a single Co adatom on Si(110), with one H on each top Si atom (including any reaction with the surface) was studied in HSE06+D3(BJ)//r2SCAN+rVV10 (remark: the same calculation in r2SCAN+rVV10 missed its lab check; it reacts with the surface, and a lower structure may well be missing), where its binding energy relative to the free atom (positive = bound) equals 1.86 eV.